Simulation summary

hexagonal CdTe, P atom occupying a Cd lattice site, 1 in 18 / DFT (r2SCAN) (remark: doubtful: the cell's symmetry or starting geometry may have kept it from a lower structure) / doped-site bond distance d_avg, averaged over the 4 nearest neighbours 2.836 Å / volume change per atom 0.007 %